formula; symmetry; method; cell volume per atom [Å³ per atom]
Rb2Cu2PdBr6; C2/m; r2SCAN+rVV10; 28.3
BaCa3Se4; P4/mmm; r2SCAN+rVV10; 28.8